With r2SCAN, we obtain for Y3Ag intermetallic (space group Pnma, no. 62) a shortest Y–Ag distance of 2.89 angstrom.

Calculations on K3V2Br2F5 (space group I4/mmm) with r²SCAN+U yield a shortest V–F distance of 2.05 angstrom, a shortest V–Br distance of 2.66 angstrom and a shortest K–F distance of 2.89 angstrom.